Simulation summary

compound  space group  method  shear modulus G [GPa]  elastic modulus [GPa]
orthorhombic Sr5GaO2 (strontium gallium oxide)  Cmmm, orthorhombic  DFT (r2SCAN)  30  72
rhombohedral intermetallic Pt8Cu3Ag5  R-3m, rhombohedral  r2SCAN+rVV10  64  175
LaAgSe  P63/mmc  DFT (r2SCAN)  28  72
Ag2GeS3  Cc  r2SCAN+rVV10  17  45
Zr5CuSn3  P63/mcm  DFT (r2SCAN)  70  176
orthorhombic Cs2MgBr4 (cesium magnesium bromide)  Pnma, orthorhombic  r2SCAN+rVV10  6  15
monoclinic Ru3IrTe8 (ruthenium iridium telluride)  P2/m, monoclinic  DFT (r2SCAN)  65  165
tetragonal BiMg4Se2I  I-4, tetragonal  DFT (r2SCAN)  13  34